compound, space group, case, theory, volume [Å³/atom]
Cd₂Cs₂SnTe₄, "C2/m, #12", uniaxial strain ε = -1% along [100], DFT-PBEsol, 36.6